An O atom (neighbours Ga at 1.84 Å (which has 4 O), Ga at 1.85 Å (5 O), Zn at 2.04 Å (4 O)) in a-InGaZnO4 cooled at a rate of 3 × 10¹² K/s (quenched structure 4, no defects, broadening of 1 eV, energy axis shifted so the ZnO peak matches experiment) was studied in r2SCAN with a full core hole (remark: not checked against measurements; a learned potential made the glass), where its peak cross-section of the O K-edge absorption (1st of 2 peaks) equals 1.40 Mb and its peak cross-section of the O K-edge absorption (2nd of 2 peaks) equals 1.27 Mb.